DFT results

berlinite (aluminum orthophosphate), -0.8% (0001) biaxial strain | DFT-PBEsol | energy relative to the unstrained cell 0.603 meV/atom | mean in-plane stress, positive in tension -0.513 GPa
Li2TaNbO6 [R-3, No. 148], -2% (0001) biaxial strain | DFT-PBEsol | energy relative to the unstrained cell 7.257 meV/atom | mean in-plane stress, positive in tension -5.186 GPa
MgCdHg2Te4 [Pmm2, No. 25], under uniaxial strain of +0.75% in the [001] direction | DFT-r2SCAN | energy relative to the unstrained cell 0.130 meV/atom | uniaxial stress, positive in tension 0.174 GPa
SnPtS2Se2, sheet, +1% uniaxial strain in its plane, at right angles to a shortest lattice vector | MACE-MPA-0+D3(BJ) (machine-learned potential) | energy relative to the unstrained cell 0.794 meV/atom | uniaxial stress, positive in tension 0.657 N/m
WMo6 [Fmmm], -2% biaxial strain in the (010) plane | EAM (force field) | energy relative to the unstrained cell 19.53 meV/atom | mean in-plane stress, positive in tension -10.32 GPa
SnZnS2 [R3m, No. 160], (0001) plane strained biaxially by +2.4%, remaining dimensions unchanged | DFT (LDA) | energy relative to the unstrained cell 9.900 meV/atom | mean in-plane stress, positive in tension 2.843 GPa
AgLiTaNbO6 [R3, No. 146], +2% uniaxial deformation along [0001], cell otherwise fixed | MACE-MPA-0 (machine-learned potential) | energy relative to the unstrained cell 2.628 meV/atom | uniaxial stress, positive in tension 3.467 GPa
Sr2PdO3 [Immm, No. 71], (001) plane strained biaxially by +3.6%, remaining dimensions unchanged | DFT-PBE | energy relative to the unstrained cell 25.41 meV/atom | mean in-plane stress, positive in tension 6.806 GPa
Sn3Ge2SiN8 [C2/m, No. 12], under uniaxial strain of +1% in the [001] direction | DFT-PBEsol | energy relative to the unstrained cell 1.136 meV/atom | uniaxial stress, positive in tension 3.294 GPa
ordered PbS0.75Se0.25 [R-3m, No. 166], -2.4% uniaxial deformation along [0001], cell otherwise fixed | DFT (LDA) | energy relative to the unstrained cell 4.013 meV/atom | uniaxial stress, positive in tension -2.204 GPa
LiNO3 [R-3c], -0.5% uniaxial strain along [11-20] | DFT-PBEsol | energy relative to the unstrained cell 0.136 meV/atom | uniaxial stress, positive in tension -0.472 GPa
Y4MnCuTi2O12 [P-1], -4.5% biaxial strain in the (001) plane, other dimensions held | MACE-MPA-0 (machine-learned potential) | energy relative to the unstrained cell 57.41 meV/atom | mean in-plane stress, positive in tension -18.57 GPa
Fe6CoPt [P4/mmm, No. 123], under uniaxial strain of -1.2% in the [110] direction | SevenNet-l3i5 (machine-learned potential) | energy relative to the unstrained cell 0.459 meV/atom | uniaxial stress, positive in tension -1.045 GPa
Ba2HfPbO6 [P4/mmm, No. 123], -0.75% (001) biaxial strain | DFT-PBEsol | energy relative to the unstrained cell 1.925 meV/atom | mean in-plane stress, positive in tension -2.518 GPa
Au4InAg [R3, No. 146], +2% (0001) biaxial strain | SevenNet-l3i5 (machine-learned potential) | energy relative to the unstrained cell 2.101 meV/atom | mean in-plane stress, positive in tension 0.929 GPa
silver chromium diselenide [R3m, No. 160], -3% (11-20) biaxial strain | PET-OMat-S (machine-learned potential) | energy relative to the unstrained cell 14.65 meV/atom | mean in-plane stress, positive in tension -3.746 GPa